Computed values

Crystal, Space group, System, Functional, Remark, Result
gaseous GaCpMe2, -, name: (cyclopentadienyl)dimethylgallium, binary-encounter-Bethe (BEB) theory on Hartree-Fock orbitals with an ωB97M-V threshold, not checked against measurements, total electron-impact ionization cross section at 10 eV 0.729 Å²; total electron-impact ionization cross section at 12 eV 1.72 Å²; total electron-impact ionization cross section at 15 eV 3.48 Å²; total electron-impact ionization cross section at 20 eV 7.78 Å²; total electron-impact ionization cross section at 30 eV 13.9 Å²; total electron-impact ionization cross section at 50 eV 19.0 Å²
the reaction SiCl3CH3* → SiCl2CH3* + Cl* on Si-terminated NiSi2(111), -, -, r²SCAN+rVV10//rev-vdW-DF2, not checked against measurements, reaction energy (each species adsorbed separately) -1.02 eV
aqueous cleavage of the Si-O bond of SiF3-OSi(CH3)3 (a cluster model of a silylated oxide or low-k film) by H3PO4, -, "3 added explicit waters, c(etchant) = 1 mol/L, along the associative path", PBE0-D3(BJ)/SMD//B3LYP-D4, this method missed its lab check, "Gibbs energy of the reactant complex relative to the separated reactants (25 °C) 32.4 kJ/mol; Gibbs energy of the first transition state relative to the separated reactants (Si-O forms, 25 °C) 37.9 kJ/mol; Gibbs energy of the first intermediate relative to the separated reactants (adduct, 25 °C) 23.1 kJ/mol; Gibbs energy of the second transition state relative to the separated reactants (Si-O forms, 25 °C) 40.7 kJ/mol; Gibbs energy of the second intermediate relative to the separated reactants (adduct, 25 °C) 32.0 kJ/mol; Gibbs energy of the third intermediate relative to the separated reactants (adduct, 25 °C) 30.1 kJ/mol"
tetragonal ZrO2, -, "Ag_i defect, Δμi = 0 for all elements, relative to the elemental phases", r²SCAN with HSE06 band edges, a lower state may be missing; not checked against measurements, formation energy with Fermi level in mid gap 4.80 eV; most stable charge with Fermi level in mid gap 1 e
amorphous In-Ga-Zn oxide (In:Ga:Zn = 2:1:3), -, "O atom (bonded to 2 In and 2 Zn; 3.63 Å from the defect) at an O vacancy (charge +2; the missing O was bonded to 1 In, 1 Ga and 2 Zn; nearest metals Zn at 2.1 Å, Zn at 2.2 Å, In at 2.4 Å, Ga at 2.5 Å and In at 3.0 Å)", HSE06 on r²SCAN geometries, such values missed their lab check; a learned potential made the glass, quadrupole coupling C_Q of ¹⁷O -3.42 MHz
reaction Mo(C6H6)* → Mo(cyclo[CCHCHCHCHCH])* + H* on Mo(111), -, -, optB88-vdW//rev-vdW-DF2, the same calculation in rev-vdW-DF2 missed its lab check, activation barrier from the adsorbed reactant 0.94 eV
polar orthorhombic (Pca21) ZrO2 with Ge on 6.25% of the cation sites, -, "stress-free, one quasi-random Zr30Ge2O64 cell, lowest unconstrained path found for polarization reversal in 32 formula units", LDA, not checked against measurements; the path passes a structure below both polar states, switching barrier 5.5 meV per formula unit
InMe3 adsorbed on bare bixbyite In2O3(111), -, "not dissociated, surface concentration 0.56E14 cm-2", ωB97M-V//r²SCAN+rVV10, "not checked against measurements; at best metastable, as a reacted form is lower in r2SCAN+rVV10", adsorption energy (negative if bound) -1.61 eV
amorphous HfO2 with 6.7×10¹⁴ OH/cm², -, "reaction O-H* + HfCl4 → O-HfCl3* + HCl at a full inhibitor layer of HCOOH (bound by HCOOH + OH* → CHO2* + H2O; 6.7 per nm²), less one molecule per cell,, 1.19 nm² supercell", ωB97M-V//r²SCAN+rVV10, not checked against measurements; one patch of a glass that a learned potential made; other bonds change too, reaction energy (from the separated reactants to the separated products) -0.25 eV
amorphous InGaZnO4 of low density (5.24 g/cm³), -, "Zn atom (bonded to 4 O; 3.39 Å from the defect) at interstitial H (charge -1; as H on metal; nearest metals Ga at 1.6 Å, Ga at 1.8 Å, Ga at 2.6 Å, Zn at 2.7 Å and Zn at 3.4 Å)", r²SCAN, "not checked against measurements; a learned potential made the glass; usually not the lowest form at this charge; without the cell's charged background, about 0.2 eV higher per unit of positive charge; with the core hole its sign may differ", initial-state Zn 1s binding-energy shift (relative to its element's mean in the defect-free film) -0.31 eV; initial-state Zn 1s binding-energy shift (relative to the same atom without the defect) -0.01 eV
β-Si3N4(0001) surface terminated with 6.0 NH2 and 6.0 NH per nm², -, "band of the symmetric C-H stretch of CH3 bonded to Si (3 modes per cell) at the reacting site after the step N-H* + SiMe3Cl → N-SiMe3* + HCl, cell area 1.5 nm²", r²SCAN+rVV10, not checked against measurements; the product may have lower forms, "infrared intensity (per cell, field normal to the surface) 3.8 km/mol"
elementary step NHNH* + * → NHN* + H* on Cu(111), -, -, harmonic transition-state theory on rev-vdW-DF2, this method missed its lab check on barriers, "log10 of the forward rate constant in s⁻¹ (200 °C) 2.4; log10 of the forward rate constant in s⁻¹ (300 °C) 4.3; log10 of the forward rate constant in s⁻¹ (400 °C) 5.6; log10 of the backward rate constant in s⁻¹ (300 °C, per site at unit coverages) 5.8; log10 of the reaction probability per collision from the gas (300 °C) -4.5"
"thermal ALD of Rh on Rh(111) from Rh(EtCp)(chd), then CH3CH2I, then H2", -, "doses: 10 Pa for 2 s then 100 Pa for 10 s then 100 Pa for 10 s, with 5 s purges, chd: 1,3-cyclohexadiene", a mean-field microkinetic model on rev-vdW-DF2 (worse than guessing on published processes), "this model missed its lab check; the model has no sink for the precursor's carbon, so any that stays limits growth; no growth of Rh, with solid C favoured; that may be false, as this functional puts deposition too far uphill; not yet steady", net Rh growth per cycle (200 °C) 0.037 atoms/nm²
"initially bare cubic TaN(100), after replacing 2.6 N per nm² by O", -, "reaction N(surface) + H2O(g) + 1/2 H2(g) → O(surface) + NH3(g), 0.77 nm² surface cell", rev-vdW-DF2//r²SCAN+rVV10, "not checked against measurements; a rebuilt layer, which a real surface needn't reach; r2SCAN+rVV10's magnetism here may be an artefact; the starting surface has a lower form", mean reaction energy (from zero up to this coverage) -0.97 eV; mean reaction energy (from 1.3 per nm² up to this coverage) -1.09 eV
C, Fd-3m, "As on C's site next to a vacancy of C, charge 0, spin 1/2, about C2h symmetry, nucleus: C with 4 C at 1.52 to 1.55 Å, 2.44 Å from the atom with the most spin, mean of 4 alike", r²SCAN on HSE06 geometries, in a test radical the isotropic part was over 25% off the all-electron value, isotropic ¹³C hyperfine coupling a 8.09 MHz; axial ¹³C hyperfine coupling b (A∥ = a + 2b) 2.27 MHz
reaction TiF(OH)(g) + e⁻ → Ti(OH)⁻(g) + F(g), -, -, B2GP-PLYP-D3(BJ)//ωB97X-D3(BJ), not checked against measurements, thermochemical threshold energy at 0 K 5.91 eV